Computed values

1. SiBi4Se7 in P-3m1, trigonal: rVV10 polycrystalline shear modulus in the Voigt-Reuss-Hill approximation 23.76 GPa, E_VRH 59.42 GPa, elastic stiffness c11 84.14 GPa, elastic stiffness c12 23.31 GPa, elastic stiffness c13 25.55 GPa
2. Ca2SrUO6 in R-3: GGA-PBEsol polycrystalline shear modulus in the Voigt-Reuss-Hill approximation 47.39 GPa, E_VRH 122.7 GPa, elastic stiffness c11 179.3 GPa, elastic stiffness c12 82.00 GPa, elastic stiffness c13 59.58 GPa
3. BaSrCuO2F2 in Cmcm: SevenNet-0 (machine-learned potential) polycrystalline shear modulus in the Voigt-Reuss-Hill approximation 36.43 GPa, E_VRH 95.24 GPa, isotropic Poisson ratio (VRH) 0.307, aggregate compressional wave velocity VP 4.993 km/s, transverse acoustic velocity vT in polycrystalline form 2.634 km/s, elastic Debye temperature θD 346.5 K
4. Pd3Si4 in C2/m, monoclinic: SevenNet-0 (machine-learned potential) polycrystalline shear modulus in the Voigt-Reuss-Hill approximation 24.01 GPa, E_VRH 68.02 GPa, isotropic Poisson ratio (VRH) 0.416, aggregate compressional wave velocity VP 5.152 km/s, transverse acoustic velocity vT in polycrystalline form 1.948 km/s, elastic Debye temperature θD 260.2 K
5. SrCuO6I in P-31m, trigonal: MACE-MPA-0 (machine-learned potential) polycrystalline shear modulus in the Voigt-Reuss-Hill approximation 14.79 GPa, E_VRH 40.87 GPa, frequency of the highest optical mode at Γ in the computed cell 512.1 cm-1, ΔE relative to the P312 configuration 346.1 meV/atom, isotropic Poisson ratio (VRH) 0.381, aggregate compressional wave velocity VP 4.144 km/s
6. Sc2Rh4PbAl in P4/mmm, tetragonal: MACE-MPA-0 (machine-learned potential) polycrystalline shear modulus in the Voigt-Reuss-Hill approximation 59.67 GPa, E_VRH 159.1 GPa, elastic stiffness c11 253.8 GPa, elastic stiffness c12 96.26 GPa, elastic stiffness c13 141.4 GPa, elastic stiffness c33 173.3 GPa
7. SrBi2S4 in R-3m, rhombohedral: rev-vdW-DF2 polycrystalline shear modulus in the Voigt-Reuss-Hill approximation 23.31 GPa, E_VRH 57.89 GPa, elastic stiffness c11 88.24 GPa, elastic stiffness c12 25.13 GPa, elastic stiffness c13 22.45 GPa
8. Hf3NbC3N in Amm2, orthorhombic: PET-MAD-S 1.6 (machine-learned potential) polycrystalline shear modulus in the Voigt-Reuss-Hill approximation 167.4 GPa, E_VRH 404.1 GPa, isotropic Poisson ratio (VRH) 0.207, aggregate compressional wave velocity VP 6.197 km/s, transverse acoustic velocity vT in polycrystalline form 3.766 km/s, elastic Debye temperature θD 542.1 K
9. MoCu3Te4 in P-43m: MACE-MPA-0 (machine-learned potential) polycrystalline shear modulus in the Voigt-Reuss-Hill approximation 17.83 GPa, E_VRH 43.03 GPa, elastic stiffness c11 49.42 GPa, elastic stiffness c12 11.97 GPa, elastic stiffness c44 17.25 GPa, isotropic Poisson ratio (VRH) 0.207
10. CuHg2AlSe4 in Cm: PET-OMAD-S (machine-learned potential) polycrystalline shear modulus in the Voigt-Reuss-Hill approximation 17.63 GPa, E_VRH 47.49 GPa, isotropic Poisson ratio (VRH) 0.347, aggregate compressional wave velocity VP 3.332 km/s, transverse acoustic velocity vT in polycrystalline form 1.613 km/s, elastic Debye temperature θD 185.2 K
11. tin(IV) selenide in Pbca, orthorhombic: BEEF-vdW (remark: doubtful) polycrystalline shear modulus in the Voigt-Reuss-Hill approximation 7.40 GPa, E_VRH 20.69 GPa, elastic stiffness c11 49.53 GPa, elastic stiffness c12 26.09 GPa, elastic stiffness c44 5.39 GPa, isotropic Poisson ratio (VRH) 0.398
12. TaNbCo4 in P-6m2, hexagonal: MACE-MPA-0 (machine-learned potential) polycrystalline shear modulus in the Voigt-Reuss-Hill approximation 67.52 GPa, E_VRH 183.5 GPa, frequency of the highest optical mode at Γ in the computed cell 305.4 cm-1, ΔE relative to the P63mc configuration 1.750 meV/atom, isotropic Poisson ratio (VRH) 0.359, aggregate compressional wave velocity VP 5.280 km/s
13. WPd4 in I4/m, tetragonal: EAM (force field) polycrystalline shear modulus in the Voigt-Reuss-Hill approximation 35.29 GPa, E_VRH 98.57 GPa, elastic stiffness c11 196.8 GPa, elastic stiffness c12 135.3 GPa, elastic stiffness c13 147.3 GPa, elastic stiffness c33 177.4 GPa
14. InScTl2Se4 in P2/m, monoclinic: PET-OMat-S (machine-learned potential) polycrystalline shear modulus in the Voigt-Reuss-Hill approximation 20.51 GPa, E_VRH 52.74 GPa, isotropic Poisson ratio (VRH) 0.286, aggregate compressional wave velocity VP 3.202 km/s, transverse acoustic velocity vT in polycrystalline form 1.753 km/s, elastic Debye temperature θD 192.8 K
15. La2RhIn4Pb2 in I4/mmm, on the lattice of La2RhIn4Ge2: MACE-MPA-0 (machine-learned potential) polycrystalline shear modulus in the Voigt-Reuss-Hill approximation 19.47 GPa, E_VRH 54.89 GPa, elastic stiffness c11 149.1 GPa, elastic stiffness c12 81.27 GPa, elastic stiffness c13 68.63 GPa, elastic stiffness c33 174.9 GPa
16. CaCuAuSn2 in P1, triclinic: SevenNet-0 (machine-learned potential) polycrystalline shear modulus in the Voigt-Reuss-Hill approximation 9.11 GPa, E_VRH 25.92 GPa, frequency of the highest optical mode at Γ in the computed cell 194.4 cm-1, ΔE relative to the P2/c configuration 1.324 meV/atom, isotropic Poisson ratio (VRH) 0.422, aggregate compressional wave velocity VP 2.981 km/s
17. RhCo3N in Pm-3m, cubic: PET-OMat-S (machine-learned potential) polycrystalline shear modulus in the Voigt-Reuss-Hill approximation 97.56 GPa, E_VRH 251.5 GPa, elastic stiffness c11 346.7 GPa, elastic stiffness c12 124.3 GPa, elastic stiffness c44 89.41 GPa, isotropic Poisson ratio (VRH) 0.289
18. Cs2Cd2AsBi in P4mm, tetragonal: PET-OMAD-S (machine-learned potential) polycrystalline shear modulus in the Voigt-Reuss-Hill approximation 12.12 GPa, E_VRH 29.92 GPa, elastic stiffness c11 41.07 GPa, elastic stiffness c12 8.35 GPa, elastic stiffness c13 12.07 GPa, elastic stiffness c33 24.93 GPa
19. FeCu7 in Fm-3m, cubic: MACE-MPA-0 (machine-learned potential) polycrystalline shear modulus in the Voigt-Reuss-Hill approximation 45.27 GPa, E_VRH 121.9 GPa, elastic stiffness c11 158.7 GPa, elastic stiffness c12 119.5 GPa, elastic stiffness c44 78.50 GPa, isotropic Poisson ratio (VRH) 0.347
20. Mo2Co5Ru in Amm2, orthorhombic: SevenNet-l3i5 (machine-learned potential) polycrystalline shear modulus in the Voigt-Reuss-Hill approximation 76.08 GPa, E_VRH 206.8 GPa, isotropic Poisson ratio (VRH) 0.359, aggregate compressional wave velocity VP 5.881 km/s, transverse acoustic velocity vT in polycrystalline form 2.758 km/s, elastic Debye temperature θD 401.6 K
21. TiMo15 in Pm-3m, cubic: EAM (force field) polycrystalline shear modulus in the Voigt-Reuss-Hill approximation 118.2 GPa, E_VRH 306.1 GPa, elastic stiffness c11 421.7 GPa, elastic stiffness c12 162.8 GPa, elastic stiffness c44 111.2 GPa, isotropic Poisson ratio (VRH) 0.295
22. Rh2Al3 in P-3m1: PET-OMat-S (machine-learned potential) polycrystalline shear modulus in the Voigt-Reuss-Hill approximation 51.63 GPa, E_VRH 138.0 GPa, elastic stiffness c11 206.0 GPa, elastic stiffness c12 103.0 GPa, elastic stiffness c13 103.0 GPa, elastic stiffness c33 236.7 GPa
23. hafnium pentatelluride in Cmcm, orthorhombic: rVV10 polycrystalline shear modulus in the Voigt-Reuss-Hill approximation 8.93 GPa, E_VRH 23.96 GPa, isotropic Poisson ratio (VRH) 0.341
24. ZrCo3Al2 in P4/mmm, tetragonal: MACE-MPA-0 (machine-learned potential) polycrystalline shear modulus in the Voigt-Reuss-Hill approximation 77.03 GPa, E_VRH 199.9 GPa, elastic stiffness c11 254.3 GPa, elastic stiffness c12 110.9 GPa, elastic stiffness c13 122.7 GPa, elastic stiffness c33 259.6 GPa
25. CoI3 in C2/m: DFT-LDA polycrystalline shear modulus in the Voigt-Reuss-Hill approximation 15.86 GPa, E_VRH 39.68 GPa, isotropic Poisson ratio (VRH) 0.251
26. Ir5Pd in P4/mmm, tetragonal: MACE-MPA-0 (machine-learned potential) polycrystalline shear modulus in the Voigt-Reuss-Hill approximation 172.2 GPa, E_VRH 442.7 GPa, elastic stiffness c11 631.4 GPa, elastic stiffness c12 200.4 GPa, elastic stiffness c13 241.2 GPa, elastic stiffness c33 483.7 GPa
27. Cs2MgSnSe4 in I-42m, tetragonal: PET-MAD-S 1.6 (machine-learned potential) polycrystalline shear modulus in the Voigt-Reuss-Hill approximation 12.41 GPa, E_VRH 31.12 GPa, elastic stiffness c11 38.83 GPa, elastic stiffness c12 8.68 GPa, elastic stiffness c13 7.45 GPa, elastic stiffness c33 70.85 GPa
28. GeSi8C in R3m, rhombohedral: PET-OMAD-S (machine-learned potential) polycrystalline shear modulus in the Voigt-Reuss-Hill approximation 51.47 GPa, E_VRH 130.7 GPa, elastic stiffness c11 159.6 GPa, elastic stiffness c12 58.08 GPa, elastic stiffness c13 53.49 GPa, elastic stiffness c33 208.9 GPa
29. Pb4CdS2Se3 in R-3m, rhombohedral, on the lattice of Pb4MgS2Se3: PET-OMat-S (machine-learned potential) polycrystalline shear modulus in the Voigt-Reuss-Hill approximation 21.06 GPa, E_VRH 56.09 GPa, elastic stiffness c11 79.31 GPa, elastic stiffness c12 40.90 GPa, elastic stiffness c13 45.27 GPa, elastic stiffness c33 79.57 GPa
30. ZnCd3SeTe3 in Amm2, orthorhombic: PET-MAD-S 1.6 (machine-learned potential) polycrystalline shear modulus in the Voigt-Reuss-Hill approximation 15.90 GPa, E_VRH 42.34 GPa, isotropic Poisson ratio (VRH) 0.332, aggregate compressional wave velocity VP 3.350 km/s, transverse acoustic velocity vT in polycrystalline form 1.681 km/s, elastic Debye temperature θD 177.0 K
31. V6C3P in R3: PET-OMAD-S (machine-learned potential) polycrystalline shear modulus in the Voigt-Reuss-Hill approximation 91.32 GPa, E_VRH 242.3 GPa, elastic stiffness c11 363.9 GPa, elastic stiffness c12 208.8 GPa, elastic stiffness c13 161.3 GPa, elastic stiffness c33 321.2 GPa
32. Co4Ag3Al in Cm, monoclinic: MACE-MPA-0 (machine-learned potential) polycrystalline shear modulus in the Voigt-Reuss-Hill approximation 38.51 GPa, E_VRH 103.9 GPa, isotropic Poisson ratio (VRH) 0.349, aggregate compressional wave velocity VP 4.366 km/s, transverse acoustic velocity vT in polycrystalline form 2.104 km/s, elastic Debye temperature θD 292.2 K